At the GGA-PBE level, a (11-20) film of CrNbC2 (slab thickness of about 7 Å, indexed in the ordered cell, Cr atoms nearest the surface replaced with Hf) (remark: doubtful) shows a density of electronic states g(E) within roughly 0.2 eV on either side of the Fermi level of 0.559 states/eV per atom.
According to GGA-PBE, a (010) film of IrNiSi2 (slab thickness of about 12 Å, indexed in the ordered cell, Ir atoms nearest the surface replaced with Ru) has a density of electronic states g(E) within roughly 0.2 eV on either side of the Fermi level of 0.379 states/eV per atom.